Calculated properties

crystal  space group  case  theory  remark  result
CaB₂HfO₆  R3̄c  (0001) in-plane biaxial strain of -2.4%  r2SCAN  -  ε⊥ (normal to the (0001) plane) 2.484 %
La₄SnPb₃O₄ (lanthanum tin lead oxide)  I4mm  -  BEEF-vdW  -  volume 24.8 Å³/atom
MgCdSi2P4  I-4  -  PBEsol  -  ε(0) 12.3
CaMgTe₂ (calcium magnesium telluride)  R3̄m  -  r2SCAN0  -  volume 29.1 Å³/atom
Zn₃Mg₂S₄Se  Imm2  -  PBEsol  -  ε(0) 8.3
MgRuSn intermetallic  Pmmm  -  PBEsol  -  volume 20.2 Å³/atom
Al₄GaPN₄  P1  -  r2SCAN  -  ε(0) 9.7
Al₂S₂Se  Imm2  -  PBEsol  doubtful  average high-frequency dielectric constant 5.523; direction-averaged n(0) 2.350
In₂Na₄PSb  Amm2  -  r2SCAN  -  volume 26.2 Å³/atom
TiRh₃In₂ intermetallic  P4/mmm  -  r2SCAN  -  calculated energy band gap 0.00 eV
Mn4Pd4BiSb3  P-43m  -  PET-OMat-S (machine-learned potential)  -  enthalpy of formation -0.22 eV atom⁻¹
ZrCuPdAl intermetallic  F4̄3m  -  r2SCAN  -  volume 15.8 Å³/atom